Computed values

Calculations on dissolved Sn in MoP (space group P-6m2) (rich limits set by the pure elements or spontaneous vacancies, ignoring other compounds) with optB86b-vdW on r2SCAN geometries (remark: the same calculation in r2SCAN missed its lab check) yield a Mo-rich equilibrium activation enthalpy of diffusion via V_P, with its most stable site as the zero of energy of 3.81 eV and a Q (V_P mechanism, equilibrium, P-rich, from the most stable site) of 5.18 eV.